{"formula": "Si dangling bond (backed by three C) with added Cl near the interface of nitrided SiO2 on the polar faces of 4H-SiC", "case": "0.7 Å into the 4H-SiC from interface 1, the Si face, (0001), of 4H-SiC against nitrided SiO2", "xc": "r2SCAN", "remark": "one site in one model; shallow levels aren't counted; a lower structure may be missing", "stable charge state across the 4H-SiC band gap [e]": 0.00}